Computed values

MnCo$_{3}$Al$_{2}$ (P-3m1), Ga atom occupying an Al lattice site ($\mathrm{Ga_{Al}}$) (site 3 of 3), substituted fraction x = 1/12 / LDA / electronic density of states near the Fermi level (within about 0.4 eV) 0.679 states/eV per atom / spin polarization near the Fermi level 49.10 % / total magnetic moment per cell 24.57 μ_B / maximum local spin moment 2.667 μ_B
V$_{3}$Al$_{2}$C (P4$_{1}$32), B atom occupying a C lattice site ($\mathrm{B_{C}}$), x_B = 12.5% / SOGGA11 / electronic density of states near the Fermi level (within about 0.4 eV) 0.544 states/eV per atom
Ti2Ni (Fd-3m), Bi substituting for Ti (14-fold site), 1 in 16 / optB86b-vdW / electronic density of states near the Fermi level (within about 0.4 eV) 1.372 states/eV per atom
Sr$_{8}$Te$_{3}$Se$_{3}$ (C2/m) / GGA-PBEsol / electronic density of states near the Fermi level (within about 0.4 eV) 0.300 states/eV per atom / formation energy referenced to the R-3m phases of Sr$_{4}$Te$_{3}$ and Sr$_{4}$Se$_{3}$ 20.77 meV per atom
Ti$_{10}$ON (P-1) / GGA-PBEsol / electronic density of states near the Fermi level (within about 0.4 eV) 0.876 states/eV per atom / formation energy referenced to the C2/c phases of Ti$_{5}$O and Ti$_{5}$N -2.932 meV per atom
Sc3Ir2CoSn3 (P-62m) / GGA-PBEsol / electronic density of states near the Fermi level (within about 0.4 eV) 0.598 states/eV per atom / spin polarization near the Fermi level -4.22 % / maximum local spin moment 0.156 μ_B
Ga2Al3N3P2 (R3m), Ge substituting for P (next to 1 Al and 3 Ga), 1 in 8 / LDA / electronic density of states near the Fermi level (within about 0.4 eV) 0.118 states/eV per atom
Ti$_{3}$WGe$_{4}$Si$_{4}$ (P2) / OFR2 / electronic density of states near the Fermi level (within about 0.4 eV) 0.380 states/eV per atom
Sr$_{3}$Ag$_{8}$In$_{3}$ (C2/m), Zn atom occupying an In lattice site ($\mathrm{Zn_{In}}$) (next to 6 Ag and 2 In), substituted fraction x = 1/6 / r²SCAN / electronic density of states near the Fermi level (within about 0.4 eV) 0.417 states/eV per atom
SrPdSb (P6$_{3}$/mmc), Sn atom occupying a Sb lattice site ($\mathrm{Sn_{Sb}}$), substituted fraction x = 1/8 / GGA-PBEsol / electronic density of states near the Fermi level (within about 0.4 eV) 0.668 states/eV per atom
BaInP (Pnma) / HSE / electronic density of states near the Fermi level (within about 0.4 eV) 0.124 states/eV per atom
Ca$_{3}$Sn (P6$_{3}$/m), neutral Ca self-interstitial ($\mathrm{Ca_{i}}$), supercell size: 24 atoms / HSE / electronic density of states near the Fermi level (within about 0.4 eV) 0.445 states/eV per atom
Ge3Si7C2 (P3m1) / GFN1-xTB (tight binding) / electronic density of states near the Fermi level (within about 0.4 eV) 0.146 states/eV per atom
Mg$_{3}$Y$_{3}$PdCuGa (P3), neutral interstitial N atom ($\mathrm{N_{i}}$), supercell size: 27 atoms / r²SCAN+D3(BJ)-ATM+SOC / electronic density of states near the Fermi level (within about 0.4 eV) 0.630 states/eV per atom
Si$_{7}$C$_{4}$Ge$_{3}$ (P1), P atom occupying a C lattice site ($\mathrm{P_{C}}$) (site 1 of 4), substituted fraction x = 1/8 / LDA / electronic density of states near the Fermi level (within about 0.4 eV) 0.187 states/eV per atom
Au5AgGa (P4/mmm) / HSE12 / electronic density of states near the Fermi level (within about 0.4 eV) 0.227 states/eV per atom